Computed values

Calculations on a TaMoN contact to O-terminated diamond(001) with r²SCAN yield an interface energy of -3.97 J/m².

Calculations on an Ag(001)/CaTiO3(100) stack with r2SCAN+rVV10 (remark: this method failed a lab check: a work of adhesion's change between two substrates) yield a work of separation of 0.73 J/m², a work of adhesion (at most twice the metal's surface energy) of 0.73 J/m² and a contact angle of 116 degrees.

Calculations on a RbLaO2(0001) (R-3m)/CaZnF4(112) (I4_1/a) heterostructure with r2SCAN+rVV10 with HSE06 band edges yield a valence offset (film less substrate) of 6.84 eV and a conduction offset (film less substrate) of 3.77 eV.

With r2SCAN+rVV10, we obtain for R-3m KLaTe2(11-20) on Fm-3m BaO(100) a work of separation of 0.68 J/m², a shortest distance across of 2.15 Å and an interface dipole of 2.08 eV.